Simulation summary

| Formula | Space group | System | Functional | Remark | Result |
|---|---|---|---|---|---|
| AsPt | P-3m1, no. 164 | C interstitial | DFT-r2SCAN | - | binding energy Eb of one inserted C atom -3.31 eV; change in cell volume induced by one extra carbon atom 8.5 Å^3; difference in total cell magnetic moment (with minus without one interstitial C atom) 0.00 μB |
| STi2 | Pnnm, no. 58 | C interstitial | DFT-r2SCAN | - | binding energy Eb of one inserted C atom 1.70 eV; change in cell volume induced by one extra carbon atom 4.4 Å^3; difference in total cell magnetic moment (with minus without one interstitial C atom) 0.00 μB |
| Nb6O21Sr7 | R-3, no. 148 | C interstitial | DFT-r2SCAN | - | binding energy Eb of one inserted C atom -3.33 eV; change in cell volume induced by one extra carbon atom 4.8 Å^3; difference in total cell magnetic moment (with minus without one interstitial C atom) 0.00 μB |
| AlCTa3 | Cmcm, no. 63 | C self-interstitial | DFT-r2SCAN | - | binding energy Eb of one inserted C atom -0.33 eV; change in cell volume induced by one extra carbon atom 8.2 Å^3; difference in total cell magnetic moment (with minus without one interstitial C atom) 0.00 μB |
| B20 CoSi | P213, no. 198 | C interstitial | DFT-PBEsol | - | binding energy Eb of one inserted C atom -4.26 eV; change in cell volume induced by one extra carbon atom 9.0 Å^3; difference in total cell magnetic moment (with minus without one interstitial C atom) 0.00 μB |
| Sc4As3Te | Cmmm | interstitial C | DFT-r2SCAN | - | binding energy Eb of one inserted C atom -3.17 eV; change in cell volume induced by one extra carbon atom 13.4 Å^3; difference in total cell magnetic moment (with minus without one interstitial C atom) 0.00 μB |
| Zr3TiN4 | R-3m | interstitial C | DFT-r2SCAN | - | binding energy Eb of one inserted C atom -3.46 eV; change in cell volume induced by one extra carbon atom 11.3 Å^3; difference in total cell magnetic moment (with minus without one interstitial C atom) 0.00 μB |
| MnFe6Co | R-3m | interstitial C | DFT-r2SCAN | - | binding energy Eb of one inserted C atom -0.51 eV; change in cell volume induced by one extra carbon atom 3.7 Å^3; difference in total cell magnetic moment (with minus without one interstitial C atom) -1.82 μB |
| CaNbB4 | P6/mmm | interstitial C | DFT-r2SCAN | with the framework broken | binding energy Eb of one inserted C atom -3.25 eV |
| ErNi2Al3 | P6/mmm | interstitial C | BEEF-vdW | 4f moments left out | binding energy Eb of one inserted C atom -1.36 eV; change in cell volume induced by one extra carbon atom 11.8 Å^3; difference in total cell magnetic moment (with minus without one interstitial C atom) 0.00 μB |
| Al5Co2 | P63/mmc, no. 194 | C interstitial | DFT-r2SCAN | - | binding energy Eb of one inserted C atom -2.20 eV; change in cell volume induced by one extra carbon atom 2.7 Å^3; difference in total cell magnetic moment (with minus without one interstitial C atom) 0.00 μB |
| C2SiV3 | P63/mmc, no. 194 | C self-interstitial | DFT-r2SCAN | - | binding energy Eb of one inserted C atom -0.73 eV; change in cell volume induced by one extra carbon atom 7.0 Å^3; difference in total cell magnetic moment (with minus without one interstitial C atom) 0.00 μB |
| CHfNb | Pmn21, no. 31 | C self-interstitial | DFT-r2SCAN | - | binding energy Eb of one inserted C atom 1.26 eV; change in cell volume induced by one extra carbon atom 0.5 Å^3; difference in total cell magnetic moment (with minus without one interstitial C atom) 0.00 μB |
| C2HfZr2 | C2/c, no. 15 | C self-interstitial | DFT-r2SCAN | - | binding energy Eb of one inserted C atom 2.45 eV; change in cell volume induced by one extra carbon atom 0.1 Å^3; difference in total cell magnetic moment (with minus without one interstitial C atom) 0.00 μB |
| As2O6Pd | P-31m, no. 162 | C interstitial | DFT-r2SCAN | with the framework broken | binding energy Eb of one inserted C atom -3.94 eV |
| N3YZr2 | I4/mmm, no. 139 | C interstitial | DFT-r2SCAN | - | binding energy Eb of one inserted C atom -2.96 eV; change in cell volume induced by one extra carbon atom 12.6 Å^3; difference in total cell magnetic moment (with minus without one interstitial C atom) 0.00 μB |
| Hf3MgN4 | Pm-3m, no. 221 | C interstitial | DFT-r2SCAN | - | binding energy Eb of one inserted C atom -4.30 eV; change in cell volume induced by one extra carbon atom 8.4 Å^3; difference in total cell magnetic moment (with minus without one interstitial C atom) 0.00 μB |
| ScIrO4 | P21/c | interstitial C | DFT-r2SCAN | may include the filling of a band, with the framework broken | binding energy Eb of one inserted C atom -0.07 eV |
| Cu3Si | P63/mmc, no. 194 | C interstitial | DFT-PBEsol | - | binding energy Eb of one inserted C atom -2.91 eV; change in cell volume induced by one extra carbon atom 8.5 Å^3; difference in total cell magnetic moment (with minus without one interstitial C atom) 0.00 μB |
| ScO | Pmmn | interstitial C | DFT-PBEsol | - | binding energy Eb of one inserted C atom -0.31 eV; change in cell volume induced by one extra carbon atom 5.9 Å^3; difference in total cell magnetic moment (with minus without one interstitial C atom) 0.00 μB |
| Hf3Ir | I-42m | interstitial C | DFT-r2SCAN | - | binding energy Eb of one inserted C atom 0.58 eV; change in cell volume induced by one extra carbon atom 11.1 Å^3; difference in total cell magnetic moment (with minus without one interstitial C atom) -0.90 μB |
| ordered Ge0.25Si0.75 | P-4m2, no. 115 | C interstitial | DFT-r2SCAN | - | binding energy Eb of one inserted C atom -3.28 eV; change in cell volume induced by one extra carbon atom 8.8 Å^3; difference in total cell magnetic moment (with minus without one interstitial C atom) 0.00 μB |
| NiSi64 | R-3m, no. 166 | C interstitial | DFT-r2SCAN | with the framework broken | binding energy Eb of one inserted C atom -2.80 eV |
| Zr4AlN2 | Cmcm | interstitial C | DFT-r2SCAN | - | binding energy Eb of one inserted C atom 0.02 eV; change in cell volume induced by one extra carbon atom 4.9 Å^3; difference in total cell magnetic moment (with minus without one interstitial C atom) 0.00 μB |